WMo2Si6 (tungsten molybdenum silicide) [C222]; PET-OMAD-S (machine-learned potential); softest optical mode frequency at q = 0 (negative if unstable) 160.1 1/cm
barium calcium tungstate (Ba2CaWO6) [I4/m], potassium on the barium site (K_Ba), sublattice concentration 1/6; r²SCAN+rVV10; ΔE_sub 4.82 eV
ordered Mg0.75Cd0.25Cu2 [P-4m2], neutral copper vacancy (V_Cu) (site 1 of 2), 24-atom cell, chemical potentials of the pure elements; DFT (PBEsol); energy of formation 1.11 eV
Hf2ZrSe6 (hafnium zirconium selenide) [C2/m], two-dimensional structure, 2 monolayers; PBE+D3(BJ); cleavage energy Ecl 0.45 J/m^2
ordered GeSn1.5Si0.5N4 [Pm]; DFT (PBE); effective mass of electrons 0.22 m₀
CsCl-type AlFe, (110) face, 6.0 Å thick film; DFT (PBEsol); surface energy 2.33 J/m^2
ordered SrSe0.75S0.25 [Pm-3m], neutral sulfur vacancy (V_S), 32-atom cell, chemical potentials of the pure elements; PET-OMat-S (machine-learned potential); energy of formation 4.66 eV
ordered PbTe0.75S0.25 [Pm-3m]; DFT (PBE); K0 41 GPa
ordered CsPbCl1.5I0.5Br [Pmm2]; DFT (PBEsol); ΔEf -1.43 eV per atom
C54 titanium disilicide [Fddd], (001) face, 8.5 Å thick film; DFT (PBEsol); surface energy 2.14 J/m^2
Sr2TiTaO6 (strontium titanium tantalum oxide) [P4/mmm], neutral strontium vacancy (V_Sr), calculated in a cell of 30 atoms; vdW-DF-C09; near-Fermi-level density of states (DOS, window half-width ≈ 0.4 eV) 0.130 states/eV per atom
Sn3GeO8 [Cmmm], neutral Sn vacancy (site 1 of 2), 24-atom cell, from the pure elements; vdW-DF-C09 (remark: doubtful: it includes the strain energy of another functional's geometry); energy of formation 11.03 eV